First-principles data

| crystal | system | functional | remark | result |
|---|---|---|---|---|
| amorphous InGaZnO4 with 6.9 OH per nm² | band of the Ga-O stretch of OH bonded to Ga and In (one mode per cell) at the reacting site after the step O-MoO2Cl* + H2O → O-MoO2(OH)* + HCl (earlier: MoO2Cl2 binds at O-H and loses Cl as HCl), 1.2 nm² cell | PBEsol | one small patch, and a learned potential made the glass; the product may have lower forms | average length of the stretching bonds 1.899 Å |
| β-Si3N4(0001) with 6.0 NH2 and 6.0 NH per nm² | band of the N-H stretch of weakly hydrogen-bonded NH bonded to Hf and Si (one mode per cell) at the reacting site before the step N-Hf(NH2)(NEtMe)2* + NH3 → N-Hf(NH2)2(NEtMe)* + HNEtMe (earlier: Hf(NEtMe)4 binds at N-H and loses NEtMe as HNEtMe, then NH3 replaces the grafted group's NEtMe with NH2, releasing HNEtMe), 1.5 nm² cell | rev-vdW-DF2 | - | average length of the stretching bonds 1.024 Å |
| uncovered (110) face of molybdenum | band of the symmetric Mo-N stretch of NH2 bonded to two Mo (2 modes per cell) at the reacting site after the step N2H4 → NH2* + NH2* (N2H4 dissociates at its N-N bond), computational cell 1.1 nm² in area | PBEsol | the product may have lower forms | average length of the stretching bonds 2.159 Å |
| α-cristobalite SiO2(101) with a single-silanol density of 4.9 nm⁻² | band of the O-H stretch of OH bonded to La (one mode per cell) at the reacting site before the step La-O-H* + HfCl4 → La-O-HfCl3* + HCl (earlier: LaCp3 binds at O-H and loses Cp as CpH, then H2O replaces the grafted group's Cp with OH, releasing CpH (twice)), computational cell 1.6 nm² in area | r2SCAN+rVV10 | other bonds also changed, which the equation doesn't show | average length of the stretching bonds 0.957 Å; longitudinal interatomic force constant (Cartesian IFC) of the bond 51.5 eV/Å² |
| Ru(0001)-(2×2)-O (hcp hollow, 1/4 ML) | band of the symmetric C-H stretch of CH3 bonded to N (6 modes per cell) at the reacting site after the step Hf(NMe2)4 → Hf(NMe2)3* + NMe2*, computational cell 1.0 nm² in area | PBEsol | the product may have lower forms | average length of the stretching bonds 1.111 Å |
| hydroxylated alpha-Al2O3 (0001) carrying 15.3 × 10¹⁴ bridging OH/cm² | band of the Hf-O stretch of O bonded to two Al and Hf (mixed with the Al-O stretch of O bonded to two Al and Hf; one mode per cell) at the reacting site after the step O-H* + HfBr4 → O-HfBr3* + HBr, computational cell 1.4 nm² in area | PBEsol | the product may have lower forms | average length of the stretching bonds 1.970 Å |
| otherwise clean Si(001)-2×1 | band of the Si-H stretch of SiH bonded to two Si and Sn (one mode per cell) at the reacting site before the step H* + H* → H2(g) (at the two atoms of one dimer (Si-H and Sn-H)), 2.4 nm² cell | r2SCAN+rVV10 | - | average length of the stretching bonds 1.491 Å; longitudinal interatomic force constant (Cartesian IFC) of the bond 16.3 eV/Å² |
| AlN(10-10) passivated with one OH group on every outermost Al and one H atom on every outermost N | band of the O-H stretch of OH bonded to Al (one mode per cell) at the reacting site after the step O-H* + HfCl4 → O-HfCl3* + HCl, computational cell 0.9 nm² in area | r2SCAN+rVV10 | the product may have lower forms | average length of the stretching bonds 0.961 Å; longitudinal interatomic force constant (Cartesian IFC) of the bond 50.4 eV/Å² |